Compound, Space group, Method, Remark, Result
La2Ru3Ni, R-3m, SevenNet-l3i5 (machine-learned potential), -, polycrystalline shear modulus in the Voigt-Reuss-Hill approximation 10.08 GPa; aggregate Young's modulus Y (VRH) 29.46 GPa; elastic stiffness c11 156.6 GPa; elastic stiffness c12 151.6 GPa; elastic stiffness c13 100.8 GPa; elastic stiffness c33 141.6 GPa
zinc blende AlP, F-43m, B3LYP+SOC, -, polycrystalline shear modulus in the Voigt-Reuss-Hill approximation 53.90 GPa; aggregate Young's modulus Y (VRH) 133.3 GPa; elastic stiffness c11 134.7 GPa; elastic stiffness c12 59.21 GPa; elastic stiffness c44 68.41 GPa; Poisson's ratio (Voigt–Reuss–Hill average) 0.237
As2PdZr, P4/nmm, PET-OMAD-S (machine-learned potential), -, polycrystalline shear modulus in the Voigt-Reuss-Hill approximation 52.81 GPa; aggregate Young's modulus Y (VRH) 139.7 GPa; elastic stiffness c11 190.6 GPa; elastic stiffness c12 122.4 GPa; elastic stiffness c13 94.63 GPa; elastic stiffness c33 181.0 GPa
Zn2Mg2S3Se, Pmm2, PBEsol, -, polycrystalline shear modulus in the Voigt-Reuss-Hill approximation 22.97 GPa; aggregate Young's modulus Y (VRH) 61.61 GPa; Poisson's ratio (Voigt–Reuss–Hill average) 0.341; isotropic aggregate V_P 5.289 km/s; transverse sound velocity v_t of the polycrystalline aggregate 2.599 km/s; elastic-constant Debye temperature T_D 311.8 K
Sc3SiSnZn4, P-6, MACE-MPA-0 (machine-learned potential), -, "polycrystalline shear modulus in the Voigt-Reuss-Hill approximation 47.21 GPa; aggregate Young's modulus Y (VRH) 118.7 GPa; max. Γ phonon freq. (computed cell) 283.8 1/cm; E_mix (ref. Sc3Zn4Si2 and Sc3Zn4Sn2, both P-62m) 11.37 meV atom⁻¹; Poisson's ratio (Voigt–Reuss–Hill average) 0.258; isotropic aggregate V_P 5.109 km/s"
Be6Mn8Si6O24SeS, P23, r2SCAN, not the ground state, "polycrystalline shear modulus in the Voigt-Reuss-Hill approximation 46.49 GPa; aggregate Young's modulus Y (VRH) 124.1 GPa; largest atomic spin magnetic moment 4.285 Bohr magnetons; E_mix (ref. Be3Mn4Si3O12S and Be3Mn4Si3O12Se, both P-43n) 0.719 meV atom⁻¹; Poisson's ratio (Voigt–Reuss–Hill average) 0.334; isotropic aggregate V_P 7.461 km/s"
AsBa2Ge2P3, C2, MACE-MPA-0 (machine-learned potential), -, "polycrystalline shear modulus in the Voigt-Reuss-Hill approximation 16.40 GPa; aggregate Young's modulus Y (VRH) 44.12 GPa; max. Γ phonon freq. (computed cell) 341.9 1/cm; E_mix (ref. BaGeP2 and BaGeAs2, both I-42d) 7.427 meV atom⁻¹; Poisson's ratio (Voigt–Reuss–Hill average) 0.345; isotropic aggregate V_P 3.933 km/s"
Co4NiPd3, P-6m2, EAM (force field), -, polycrystalline shear modulus in the Voigt-Reuss-Hill approximation 51.86 GPa; aggregate Young's modulus Y (VRH) 140.9 GPa; elastic stiffness c11 252.1 GPa; elastic stiffness c12 150.9 GPa; elastic stiffness c13 112.5 GPa; elastic stiffness c33 248.1 GPa